Relaxed structures from a DFT study of the reaction Al(CH3CH(CH2)CH3)3* → Al(CH3CH(CH2)CH3)2* + CH3CH(CH2)CH3* on Al/Sc-terminated Al3Sc(111) precovered with 3.4 N(CH3)2 per nm²

They can include metastable forms and reference structures, such as a clean host or a free molecule. Learned potentials proposed many of the starting structures, and made any amorphous part.

A slab (Al84C14H42N7Sc28), relaxed in rev-vdW-DF2 with the first 56 atoms held:
175
Lattice="15.3199 0 0 -7.66 13.2674 0 0 0 27.5" pbc="T T F"
Sc 0 0 6
Al 7.66 0 6
Al 2.736 0.948 6
Al 10.396 0.948 6
Sc 5.471 1.895 6
Al 13.131 1.895 6
Al 0.547 2.843 6
Al 8.207 2.843 6
Al 3.283 3.791 6
Sc 10.943 3.791 6
Al -1.641 4.738 6
Al 6.019 4.738 6
Sc 1.094 5.686 6
Al 8.754 5.686 6
Al -3.83 6.634 6
Al 3.83 6.634 6
Al -1.094 7.581 6
Sc 6.566 7.581 6
Al 1.641 8.529 6
Al 9.301 8.529 6
Sc -3.283 9.477 6
Al 4.377 9.477 6
Al -0.547 10.424 6
Al 7.113 10.424 6
Al -5.471 11.372 6
Sc 2.189 11.372 6
Al -2.736 12.32 6
Al 4.924 12.32 6
Al 6.019 0.316 8.364
Al 13.678 0.316 8.364
Al 1.094 1.264 8.364
Sc 8.754 1.264 8.364
Al 3.83 2.211 8.364
Al 11.49 2.211 8.364
Sc -1.094 3.159 8.364
Al 6.566 3.159 8.364
Al 1.641 4.107 8.364
Al 9.301 4.107 8.364
Sc 4.377 5.054 8.364
Al 12.037 5.054 8.364
Al -0.547 6.002 8.364
Al 7.113 6.002 8.364
Al 2.189 6.95 8.364
Sc 9.848 6.95 8.364
Al -2.736 7.897 8.364
Al 4.924 7.897 8.364
Sc 0 8.845 8.364
Al 7.66 8.845 8.364
Al -4.924 9.793 8.364
Al 2.736 9.793 8.364
Al -2.189 10.74 8.364
Sc 5.471 10.74 8.364
Al 0.547 11.688 8.364
Al 8.207 11.688 8.364
Sc -4.377 12.636 8.364
Al 3.283 12.636 8.364
Sc 12.031 0.619 10.746
Al -0.548 1.573 10.722
Sc 2.216 2.473 10.686
Sc -2.162 6.243 10.705
Al 5.464 6.32 10.701
Al 1.107 10.092 10.692
Sc -1.076 11.95 10.69
Al -6.006 12.918 10.694
Al 1.63 12.971 10.738
Al 4.388 0.629 10.803
Al 9.852 2.517 10.811
Al 4.938 3.437 10.75
Al 12.584 3.43 10.782
Sc 7.66 4.414 10.829
Al 10.411 5.335 10.805
Al 2.732 5.379 10.796
Al 0.564 7.204 10.751
Al 8.258 7.241 10.753
Sc 3.294 8.203 10.772
Al -1.645 9.146 10.808
Al 6.018 9.188 10.769
Sc 8.768 10.073 10.791
Al -3.809 10.996 10.752
Al 3.887 11.045 10.756
Al 6.541 11.957 10.751
Al 7.113 1.576 10.885
Al 0.023 4.388 10.869
Al -4.362 8.19 10.881
Al 3.296 3.878 12.915
Al -1.075 7.632 12.924
Al -2.783 12.356 12.916
Al 0.549 2.713 12.998
Al 5.833 4.894 13.022
Al -3.802 6.593 13.031
Sc 6.57 7.619 13.029
Al 1.543 8.661 12.979
Sc 2.219 11.384 13.006
Al -5.445 11.537 13.004
Al 0.037 13.194 13.044
Sc 7.641 13.235 13.004
Al 13.221 1.871 13.124
Al 10.309 0.907 13.163
Al 8.787 5.786 13.194
Al -1.578 4.589 13.311
Al 4.425 9.531 13.27
Al 7.082 10.423 13.262
Al 4.928 12.319 13.332
Al 2.656 0.934 13.358
Al 8.188 2.81 13.419
Sc 10.95 3.748 13.448
Al 3.847 6.784 13.446
Al -0.466 10.429 13.361
Sc 5.41 1.903 13.497
Sc 1.108 5.724 13.521
Al 9.272 8.515 13.502
Sc -3.267 9.534 13.542
N 3.667 1.326 15.027
N 7.046 2.55 15.034
N -0.618 5.17 14.968
N -1.525 10.188 15.026
N 2.722 6.443 15.072
N -4.931 9.05 15.085
H 1.043 3.849 15.191
H 3.029 3.329 15.275
H 6.529 4.62 15.285
H -0.874 8.19 15.34
H 1.448 8.154 15.283
H -5.767 11.011 15.342
H -1.735 12.288 15.297
H 7.766 0.575 15.444
H -2.176 6.548 15.382
H -3.778 12.503 15.369
N 11.017 3.559 15.509
H 4.14 4.92 15.507
H 11.058 7.063 15.483
H 12.228 1.818 15.631
C 0.158 4.206 15.755
C 3.668 0.157 15.922
C 3.155 2.413 15.865
C 6.738 3.717 15.883
H 9.734 5.197 15.89
C -1.528 5.837 15.91
C 2.157 7.547 15.867
C -1.065 9.108 15.909
C -5.468 10.13 15.933
C -1.518 11.383 15.88
C 7.465 1.492 15.974
H -0.418 3.298 16.023
C 3.544 5.678 16.027
C 10.663 7.939 16.015
H 2.942 8.232 16.245
H 2.174 2.151 16.312
C 11.667 2.511 16.277
H 2.675 0.035 16.403
C 10.337 4.45 16.429
H -2.179 5.096 16.408
H -0.124 9.389 16.424
H -0.524 11.521 16.353
H 5.857 3.518 16.521
H 9.741 7.622 16.543
H 8.955 9.794 16.491
H 8.33 1.818 16.583
H 7.583 3.962 16.551
H 4.25 6.35 16.556
H 4.418 0.275 16.726
H 6.64 1.236 16.666
H 3.849 2.635 16.699
H 0.527 4.68 16.684
H -0.964 6.382 16.69
H 1.605 7.145 16.74
H -1.816 8.884 16.69
H -4.712 10.457 16.672
H -2.266 11.298 16.692
H 10.929 1.909 16.85
H 2.917 5.181 16.792
H -3.921 8.243 16.783
H 12.38 2.931 17.022
H 9.659 3.889 17.107
H 11.05 4.993 17.089
